Computed values

molybdenum thermal ALD on Mo(110), precursor MoO₂Br₂, second reactant HI, third reactant H₂, doses: 10 Pa for 2 s then 100 Pa for 10 s then 100 Pa for 10 s, with 5 s purges by a mean-field microkinetic model on optB88-vdW//rev-vdW-DF2 (worse than guessing on published processes) (remark: this model missed its lab check; saturation is unsure, as dense layers rebuild the surface; no growth of Mo, with solid MoO2 favoured; that may be false, as this functional puts deposition too far uphill) -> net number of Mo atoms deposited per unit area per cycle at 100 °C 0.00 atoms/nm², net number of Mo atoms deposited per unit area per cycle at 400 °C 0.00 atoms/nm²